* gas-phase reaction Y(OMe)3 + H2O → Y(OH)(OMe)2 + MeOH: ωB97M-V//PBE0-D3(BJ) (remark: not checked against measurements; the saddle lies below the separated products; the reactants first form a complex; the barrier from the reactants' complex may be much higher) Gibbs energy of activation at 298 K and 1 bar (one step, from separated reactants) -34 kJ/mol, Gibbs energy of activation at 500 K and 1 bar (one step, from separated reactants) -4 kJ/mol, Gibbs energy of activation at 700 K and 1 bar (one step, from separated reactants) 25 kJ/mol